ClDyO4Y2 (space group P4/mmm) | SevenNet-0 (machine-learned potential) (remark: without LO-TO splitting) | highest zone-center phonon frequency: 541 cm⁻¹
S8Sn3Zr, free-standing 2D crystal, uniaxial strain of +1.5% in the sheet plane, transverse to the shortest primitive vector | PBE | transverse strain in the plane: -0.307 %